- KAg3GaTa3O12(010) (#11): r²SCAN specific surface energy 0.86 J/m2
- Mg3HfTi5O3N6 (#107): r²SCAN mass density 5.87 g/cm^3, decomposition energy (negative if stable) 42 meV per atom, atomisation energy per atom 6.25 eV per atom, electronic density of states at the Fermi level N(E_F) 0.23 per eV per atom
- Sc3Ti3N5 (#14), O as a dilute alloying solute: r²SCAN heat of solution of oxygen on the nitrogen sublattice -6.44 eV, N-site substitutional solution enthalpy of O at solute saturation 0.07 eV, change in supercell volume on replacing one nitrogen atom with oxygen -1.2 Å³
- TiTa3S6(0001) (#182), slab: large: r²SCAN energy of hydrogen adsorption with the regularized-restored SCAN (r²SCAN) functional -0.44 eV